Calculated properties

Task: estimate the TASK on r2SCAN geometries result for Sr-substituted R3m InGaZnO4 (Zn-site fraction 6.25%, dopant density 7.7×10²⁰ cm⁻³) (crystalline, separate Ga and Zn layers, periodic dopants (q = 0, site sym. m), undoped r2SCAN cell, w/o SOC) (remark: not checked against measurements).
Answer: shift of the valence band maximum on doping, referenced to the host atomic cores -0.034 eV, band-unfolding weight of the VBM state 90 %, percentage contribution of strontium to the valence band maximum (VBM) 0.3 %, energy shift of the bottom of the conduction band on doping, with the cores of the host atoms lined up 0.049 eV, spectral weight retained by the conduction band edge 97 % and strontium character of the conduction band edge 0.2 %

Q: What does DFT (r2SCAN) give for C on Ga's site at the As core of the Lomer edge dislocation in GaAs (F-43m) (Burgers vector 1/2⟨110⟩, line along ⟨110⟩, glide plane (001), core structure: 5/7 ring, one defect per 16.0 Å of line) (remark: not checked against measurements; the crystal between the cell's cores is strongly sheared)?
A: The bulk defect level (+1/0) above Ev is 0.85 eV.

Task: estimate the DFT (LDA) result for t-phase ZrO2 (space group P42/nmc) with 6.25 cation% Zn and 6.25 cation% Mo (zero stress, one Zr28Zn2Mo2O64 special quasirandom structure (SQS)) (remark: the same calculation in r2SCAN+rVV10 missed its lab check; the tetragonal cell is distorted, and is tetragonal only on average; the cell is held, and may deform if free).
Answer: one third of the trace of the static dielectric tensor at fixed strain 38.8, lowest principal low-frequency permittivity at constant strain, electronic plus ionic 22.4, intermediate principal static κ at fixed strain 39.8 and highest principal static relative permittivity at constant strain 54.3

Q: What does HSE06 on r2SCAN geometries give for an O atom (bonded to 4 In; 2.78 Å from the defect) at an O vacancy holding one H (charge -1; as H on metal; the missing O was bonded to 2 In and 1 Ga; nearest metals In at 1.6 Å, Ga at 1.8 Å, In at 2.2 Å, In at 3.5 Å and In at 3.5 Å) in amorphous oxide of In and Ga in the atomic ratio 2:1 (remark: such values missed their lab check; a learned potential made the glass; it may ionize in a larger cell; metals trap two of the electrons, and in HSE06 such forms are almost never as stable as charge +1; the sign means little, as η is near 1)?
A: The nuclear quadrupole coupling constant C_Q of ¹⁷O is 2.41 MHz.

Task: estimate the r2SCAN+rVV10 result for the band of the Si-O stretch of O bonded to Hf and Si (the higher in wavenumber of 2 such; one mode per cell) at the reacting site before the step O-H* + (O)2Hf(C5H5)(NMe2)* → (O)3Hf(C5H5)* + HNMe2 (earlier: HfCp(NMe2)3 binds at O-H and loses NMe2 as HNMe2, then the grafted group loses NMe2 as HNMe2 to another O-H) on amorphous SiO2 surface model (OH coverage = 4.1 nm⁻²) (in-plane cell area of 1.5 nm²) (remark: one small patch, and a learned potential made the glass).
Answer: average length of the stretching bonds 1.608 Å, Cartesian IFC between the bonded atoms in the bond direction 26.5 eV/Å² and proportion of the band due to the named motion 53 %

Task: estimate the DD-PBE0 result for diffusion of the O vacancy along the Σ3 (112)[1-10] symmetric tilt grain boundary in rock-salt MgO (charge state 0) (remark: the same calculation in r2SCAN missed its lab check; not relaxed in its magnetic state).
Answer: lowest-direction migration energy relative to bulk -2.01 eV and migration barrier in the easiest direction minus the bulk's, plus the segregation energy -2.79 eV

Q: What does ωB97X-D3(BJ) give for the gas-phase protonolysis Ir(hfac)(CO)2 + CH3OH → Ir(CH3O)(CO)2 + Hhfac (Hhfac: hexafluoroacetylacetone (enol), hfac: hexafluoroacetylacetonate)?
A: The length of the newly formed Ir–O bond in the first product is 1.88 Å, the Mayer bond order (MBO) of the newly formed Ir–O bond in the first product is 0.92, the q_Hirshfeld(Ir) in product 1 is 0.15 e, the length of the newly formed H–O bond in the second product is 0.99 Å and the MBO(H–O) for the new bond in the second product is 0.88.

Q: What does r2SCAN+rVV10 give for RuO4 on Si(110) terminated by one H atom per surface Si atom (adsorbed without dissociation, 0.80/nm²) (remark: at best metastable, as a reacted form is lower in r2SCAN+rVV10; a bond of the surface opens)?
A: The shortest interfacial O-Si bond, adsorbate O to substrate Si is 1.70 Å and the largest Δd(Ru-O) on adsorption is 0.218 Å.

Q: What does HSE06 on r2SCAN geometries give for an O atom (bonded to 4 Zn; 3.55 Å from the defect) at an O vacancy (charge +2; the missing O was bonded to 1 Ga and 3 Zn; nearest metals Zn at 2.0 Å, Zn at 2.4 Å, Zn at 2.6 Å, Ga at 2.6 Å and Zn at 3.0 Å) in amorphous oxide of Ga and Zn in the atomic ratio 1:5 (remark: such values missed their lab check; a learned potential made the glass)?
A: The nuclear quadrupole coupling constant C_Q of ¹⁷O is -2.47 MHz.

Task: estimate the r2SCAN+rVV10//rev-vdW-DF2 result for the reaction CH3CH2I* → CH2CH2I* + H* on Mo(110) precovered with 2.3 (Cp) per nm² (1.75 nm² cell) (remark: the same calculation in rev-vdW-DF2 missed its lab check on clean surfaces' barriers; any barrier to entering the layer is left out; the saddle is mainly another motion than the bond's breaking; further bonds break past the saddle).
Answer: transition-state energy relative to the gas-phase reactant -1.25 eV

Q: What does PBEsol on HSE06 geometries give for Nb on Sn's site next to Zn on Sn's site in rutile SnO2 (P42/mnm) (charge 0, spin 1/2, about Cs symmetry, nucleus: Sn with 6 O at 2.00 to 2.17 Å, 2.17 Å from the atom with the most spin)?
A: The local spin population from Voronoi analysis is -0.006 electrons.

Task: estimate the r2SCAN+rVV10 result for the reaction Ti-O + NH3 → Ti-NH2 + H-O of one molecule with one Ti-O bond in amorphous SrTiO3 (at one 1.78 Å bond picked as typical, with the attacked Ti bonded to 4 O, and the leaving O to 1 Ti and 3 Sr at angles of 99°, 108° and 133° to the bond) (remark: this method missed its lab check on reaction energies; a learned potential made the glass; other bonds change too; the search is unsure in glasses with a metal; the attacked bond doesn't fully break).
Answer: reaction free energy (25 °C, 1 bar of each gas) 1.99 eV, reaction free energy (400 °C, 1 bar of each gas) 2.64 eV and reaction free energy (900 °C, 1 bar of each gas) 3.47 eV

Q: What does DD-r2SCAN give for a Fe interstitial defect in baddeleyite-type HfO2 (N↑ − N↓ equivalent to 3 μB at q = +1 and 2 μB at q = 0)?
A: The E(1+/0) - E_VBM is 5.28 eV and the E_CBM - E(1+/0) is 1.30 eV.

Q: What does r2SCAN+rVV10 give for a surface O atom (bonded to 2 La, and to Ta of the adsorbate; 0.2 Å above the adsorbate-free surface's top heavy atom) beside the adsorbed product of the step O-H* + TaCl5 → O-TaCl4* + HCl on hydroxylated (0001) slab of hexagonal La2O3 (OH coverage: 10.0 nm⁻²) (surface coverage 0.83 nm⁻²) (remark: one of several forms of this termination; the surface is metastable, as it has a lower form; the product may have lower forms)?
A: The shortest O–La bond length is 2.69 Å, the length of the longest oxygen–lanthanum bond is 2.73 Å and the O–Ta bond length to the adsorbate is 1.74 Å.

Task: estimate the DD-PBE0 on HSE06 geometries result for a W–vacancy defect pair (W_Hf–V_O) in ordered Hf0.5Zr0.5O2 (Pc) (polar orthorhombic phase, Hf and Zr in alternate (001) planes, charge +3, spin 1/2, on the O site with 2 Hf and 2 Zr at a mean 2.19 Å, about C1 symmetry, nucleus: O with 1 W at 1.96 Å, 1 Hf at 2.07 Å and 1 Zr at 2.23 Å, 1.96 Å from the atom with the most spin).
Answer: ¹⁷O isotropic hyperfine coupling constant 1.95 MHz, anisotropic part b of the ¹⁷O hyperfine interaction (A∥ = a_iso + 2b) -5.28 MHz, eQV_zz/h at the ¹⁷O nucleus -1.97 MHz and local spin population from Voronoi analysis 0.038 electrons

Q: What does r2SCAN molecular dynamics give for a recoiling Al atom in AlF3 (α-AlF3 structure, bonded to 6 F, 176-atom cell at 0 K, kicked along [-0.28 1 -0.72 -0.28], 24° from pointing at a bonded neighbour, on a line that passes 0.8 Å from the F atom 1.6 Å ahead)?
A: The maximum PKA displacement at a recoil energy of 11.9 eV is 1.12 Å, the maximum PKA displacement at a recoil energy of 17.2 eV is 2.01 Å, the maximum PKA displacement at a recoil energy of 20.6 eV is 2.36 Å, the maximum PKA displacement at a recoil energy of 24.8 eV is 2.72 Å, the maximum PKA displacement at a recoil energy of 29.7 eV is 3.22 Å and the maximum PKA displacement at a recoil energy of 35.7 eV is 4.02 Å.

Q: What does r2SCAN+rVV10 give for the reaction Ti-O + CH3OH → Ti-OCH3 + H-O of one molecule with one Ti-O bond in amorphous TiO2 (at one 1.84 Å bond picked for a low transition state, with the attacked Ti bonded to 6 O, and the leaving O to 2 Ti at an angle of 101° to the bond, in the product) (remark: a learned potential made the glass; other bonds change too)?
A: The Bader charge on the attacked Ti atom is 2.31 e, the partial charge (Bader) on the leaving O is -1.30 e, the Bader charge of the molecule-derived O is -1.12 e and the net atomic charge of the transferred H from Bader analysis is 0.65 e.

Q: What does PBEsol on r2SCAN geometries give for Hf on the Si site in NiSi (Pnma) (remark: not checked against measurements)?
A: The heat of solution of hafnium (references: bulk Hf and bulk Si) is 0.96 eV.

Q: What does DFT (PBEsol) give for the band of the antisymmetric Rh-O stretch of O bonded to C and three Rh (mixed with the skeletal bend at Rh bonded to O and 9 Rh; the higher in wavenumber of 2 such; one mode per cell) at the reacting site before the step OMe* + H* → MeOH (earlier: MeOH dissociates at a bond to H) on bare (111)-oriented Rh (in-plane cell area of 1.0 nm²)?
A: The average length of the stretching bonds is 2.095 Å.

Task: estimate the hybrid DFT (HSE06) result for polar orthorhombic (Pca21) Hf0.25Zr0.75O2 with Sr on 6.25% of the cation sites and compensating vacancies on 3.12% of the O sites (at zero stress, single quasirandom Zr23Hf7Sr2O62 supercell without domain walls, tensor axes: 1 long axis, 3 along P (P = 0 in fluorite)) (remark: not checked against measurements).
Answer: piezoelectric strain constant d33 -1.6 pm/V, piezoelectric strain constant d31 -2.7 pm/V, piezoelectric strain constant d32 -4.0 pm/V, piezoelectric strain constant d15 -7.6 pm/V, piezoelectric strain constant d24 5.1 pm/V and film piezoelectric modulus d33,f under substrate clamping, along c -3.57 pm/V

Q: What does HSE06 + one-dimensional multiphonon theory give for an oxygen divacancy (V_O–V_O) in α-Al2O3 (R-3c) (N↑ − N↓ equivalent to 1 μB at q = -1 and 0 μB at q = -2) (remark: such values missed their lab check badly, and real capture can be far faster)?
A: The direct multiphonon-emission cross section for conduction-band electron capture at 300 K, q = -1 is 8.9e-17 cm², the direct multiphonon-emission cross section for conduction-band electron capture at 150 K, q = -1 is 2e-17 cm², the direct multiphonon-emission cross section for conduction-band electron capture at 450 K, q = -1 is 1.8e-16 cm², the nonradiative electron capture coefficient at 300 K, direct multiphonon emission, for a center initially in charge state -1 is 1.7e-09 cm³/s and the Ea of the electron capture cross section around 300 K, defect initially in charge state -1 is 0.05 eV.

Q: What does DFT (PBEsol) give for a perovskite CaTiO3/CaZrO3 (001) superlattice (1 and 1 cation planes in alternation, σ = 0 cell, space group P21, pc a ≤ b, monodomain, clamped, 0 K) (remark: the same calculation in r2SCAN+rVV10 missed its lab check; the cell is polar, so this may be a frozen ferroelectric's response; r2SCAN+rVV10 overestimates undoped CaTiO3's permittivity)?
A: The mean out-of-plane relative permittivity over a field sweep of ±1 MV cm⁻¹ is 50.0, the field-induced out-of-plane polarization at 1 MV/cm is 4.34 μC cm⁻² and the energy stored per unit volume at 1 MV/cm along the layer normal is 2.16 J/cm³.

Q: What does r2SCAN molecular dynamics give for one impact of a neutral 35 eV Ar atom on rearranged form of amorphous Si3N4 with F and NH (incident along the normal, aimed at a point 0.1 Å from the middle of the widest gap between the top atoms, on a line that passes 0.24 Å from H 1.7 Å below the top and 0.37 Å from N 2.5 Å below the top, slab at 0 K, depths below the host's highest atom, negative above it) (remark: one trajectory, not a mean; a learned potential made the glass)?
A: The ΔPE at 1 fs is -0.05 eV, the ΔPE at 6 fs is 0.03 eV, the ΔPE at 11 fs is 1.11 eV, the ΔPE at 16 fs is 5.51 eV, the ΔPE at 21.5 fs is 11.12 eV and the ΔPE at 22.5 fs is 11.42 eV.

Task: estimate the DFT (r2SCAN) result for Pd at the Σ9 (111)/(-1-15)[1-10] asymmetric tilt grain boundary in fcc Cu (substituting for Cu 1.0 Å from the boundary plane, one solute atom per 1.00 nm²) (remark: this method missed its lab check).
Answer: impurity segregation energy with respect to the substitutional position in bulk Cu (negative = attractive) -0.17 eV